{"compound": "gaseous MnMe(CO)⁻", "system": "quartet, anion of: carbonyl(methyl)manganese", "method": "r2SCAN-D4//ωB97X-D3(BJ)", "electronic energy of the sextet state with respect to the quartet state [eV]": 0.14}
{"compound": "MoI4/Si2H6 thermal ALD of Mo3Si (MoI4 dosed first) on Si-terminated Mo3Si(110)", "system": "doses: 10 Pa for 2 s then 100 Pa for 10 s, with 5 s purges", "method": "a mean-field microkinetic model on optB88-vdW//rev-vdW-DF2 (worse than guessing on published processes)", "remark": "this model missed its lab check; growth from the precursor alone may be false; some by-products' volatility is assumed; self-limited growth, off the film's composition", "net Mo deposition per ALD cycle at 100 °C [atoms/nm²]": 6.6, "net Si deposition per ALD cycle at 100 °C [atoms/nm²]": 13}